Simulation summary

## Si₃N₄(0001) (β phase) covered by NH₂ at 6.0 per nm² and NH at 6.0 per nm², etch step (*N)2SiF2 + HF(g) + H2O(g) → (*N)SiF3 + *NH + H2O(g) (HF breaking the Si-N back bond, with H2O as the proton's relay; once the site has reacted with 1 HF; the site also has a dative bond to *NH2), 1.50 nm² supercell
HSE06-D3(BJ)//r²SCAN+rVV10 results
remark: r2SCAN+rVV10 missed its lab check on barriers; a higher saddle may lie on the way; a lower path may exist
activation barrier (from the adsorbed state): 1.30 eV
transition-state energy (relative to the separated reactants): 0.04 eV
reverse barrier (from the adsorbed products): 0.98 eV

## (000-1) face of 4H-SiC with one hydrogen atom bonded to every surface carbon atom, etch step (*Si)3CH + CF3(g) → (*Si)3C• + CHF3(g) (CF3• taking H), cell area 0.98 nm²
HSE06-D3(BJ)//r²SCAN+rVV10 results
remark: this method missed its lab check on barriers; on the hexagonally stacked one of this polytype's two terraces; semilocal DFT tends to lower or remove radicals' barriers
activation barrier (from the adsorbed state): 0.20 eV
transition-state energy (relative to the separated reactants): 0.03 eV
reverse barrier (from the adsorbed products): 0.57 eV
overall barrier (largest rise from any state to a later one, desorption included): 0.30 eV

## (0001) surface of α-Al₂O₃, hydroxylated with 15.3 bridging OH per nm², reaction O-H* + SiH3Me → O-SiH2Me* + H2 (first ligand exchange), cell area 1.37 nm²
rev-vdW-DF2//r²SCAN+rVV10 results
remark: r2SCAN+rVV10 missed its lab check on barriers; a higher saddle may lie on the way
activation barrier (largest rise from a minimum to a saddle): 1.25 eV
transition-state energy (relative to the separated reactants): 0.90 eV
reverse barrier (largest rise from a minimum to a saddle): 1.74 eV
overall barrier (largest rise from any state to a later one, desorption included): 1.25 eV

## hydroxylated monoclinic ZrO2(-111), with 4.5 bridging OH per nm², reaction O-H* + Sn(NMe2)4 → O-Sn(NMe2)3* + HNMe2 (first ligand exchange), 1.33 nm² cell
RPBE//r²SCAN+rVV10 results
remark: r2SCAN+rVV10 missed its lab check on barriers
activation barrier (from the adsorbed state): 0.37 eV
transition-state energy (relative to the separated reactants): 1.24 eV
reverse barrier (from the adsorbed products): 0.30 eV

## clean GaSb (110) facet, reaction Si2H6(g) → SiH3* + SiH3* (dissociative adsorption; SiH3 goes to the Sb atom and SiH3 to the Ga atom) at two bonded surface atoms (bare Ga and bare Sb), 1.58 nm² supercell
ωB97M-V//r²SCAN+rVV10 results
remark: r2SCAN+rVV10 missed its lab check on barriers
activation barrier (from the adsorbed state): 1.79 eV
transition-state energy (relative to the separated reactants): 1.13 eV
reverse barrier: 2.13 eV
overall barrier (largest rise from any state to a later one): 1.79 eV

## Si(110), with one F on each top Si atom, etch step F(g) → F (on its neighbour Si), with the surface's Si-Si parted (the first reaction of F• near the Si-Si chain bond of (*Si)(*SiF)2SiF), 1.25 nm² cell
r²SCAN+rVV10 results
remark: this method missed its lab check on barriers; another bond may react more easily; no saddle was found; semilocal DFT tends to lower or remove radicals' barriers
activation barrier (from the start of the path): 0.00 eV

## hydroxylated α-quartz SiO₂(10-10) with 7.6 vicinal silanols nm⁻², etch step (*O)2Si(OH)2 + H2O(g) → (*O)Si(OH)3 + *OH (H2O breaking the Si-O back bond; once the site has reacted with 1 H2O), cell area 1.31 nm²
rev-vdW-DF2//r²SCAN+rVV10 results
remark: r2SCAN+rVV10 missed its lab check on barriers; a higher saddle may lie on the way
activation barrier (from the adsorbed state): 1.70 eV
transition-state energy (relative to the separated reactants): 1.07 eV
reverse barrier: 1.01 eV

## otherwise H-covered Ge(001)-2×1, reaction SnCl2(g) → SnCl2* (addition to dangling bonds; the Sn atom bridges the two sites) at the two atoms of one dimer (bare Ge and bare Ge), 2.56 nm² cell
HSE06-D3(BJ)//r²SCAN+rVV10 with a ωB97M-V cluster correction results
remark: r2SCAN+rVV10 missed its lab check on barriers; a barrierless path may exist; a lower path may exist
activation barrier (from the adsorbed state): 1.08 eV
transition-state energy (relative to the separated reactants): -0.86 eV
reverse barrier: 0.23 eV

## Si0.5Ge0.5(100), with OH on each dimer's Si and H on its Ge, on alternate sides of the row, reaction O-H* + InMe3 → O-InMe2* + CH4 (first ligand exchange), 1.22 nm² cell
RPBE//r²SCAN+rVV10 results
remark: r2SCAN+rVV10 missed its lab check on barriers; one random arrangement of the alloy
activation barrier (from the adsorbed state): 0.72 eV
transition-state energy (relative to the separated reactants): 0.74 eV
reverse barrier (from the adsorbed products): 1.57 eV

## otherwise unpassivated GaAs(110) surface, reaction H* + H* → H2(g) (recombinative desorption) at two bonded surface atoms (In-H and As-H), 1.35 nm² supercell
RPBE//r²SCAN+rVV10 results
remark: r2SCAN+rVV10 missed its lab check on barriers; a higher saddle may lie on the way
activation barrier: 1.34 eV
reverse barrier (from the adsorbed products): 1.60 eV

## clean InN (11-20) facet, reaction H2O(g) → OH* + H* (dissociative adsorption; OH goes to the In atom and H to the N atom) at two bonded surface atoms (bare In and bare N), 1.40 nm² supercell
rev-vdW-DF2//r²SCAN+rVV10 results
remark: r2SCAN+rVV10 missed its lab check on barriers; a higher saddle may lie on the way
activation barrier (from the adsorbed state): 0.92 eV
transition-state energy (relative to the separated reactants): -0.35 eV
reverse barrier: 1.07 eV

## bare Ti(0001), etch step CH3Cl(g) → CH3 (on 3 Ti) + Cl (on 3 Ti) (CH3Cl breaking its C-Cl bond), 1.19 nm² cell
rev-vdW-DF2//r²SCAN+rVV10 results
remark: not checked against measurements; its electronic state is in doubt; r2SCAN+rVV10's magnetism here may be an artefact; the saddle may be that of another motion
activation barrier (from the adsorbed state): -0.02 eV
transition-state energy (relative to the separated reactants): -0.64 eV
reverse barrier: 3.59 eV